Computed values

formula & space group & functional & remark & magnetic moment [Bohr magnetons per atom] \\
\hline
CoZnK2F6 & #123 & r2SCAN+U & - & 0.00 \\
WScO4 & #12 & r2SCANh & - & 0.00 \\
alpha-Mn2O3 & #206 & r2SCAN+U & - & 1.60 \\
Zr4Y2O11 & #8 & PBE & - & 0.00 \\
Gd2Pd2Pt5 & C2/m & r²SCAN & - & 1.57 \\
HfYF7 & #4 & r²SCAN & - & 0.00 \\
ScMnBi2 & P-3m1 & r²SCAN & - & 1.02 \\
Zr2Fe3Al & P63/mmc & r²SCAN & - & 0.00 \\
Ti3Mn4CuO12 & #1 & r²SCAN & the magnetic order is undecided & 0.00 \\
MoV2B6 & #166 & PBE & - & 0.00 \\
AlMgSiN3 & #9 & r²SCAN & - & 0.00 \\
ordered WTe1.5Se0.5 & #31 & r2SCAN+rVV10 & - & 0.00 \\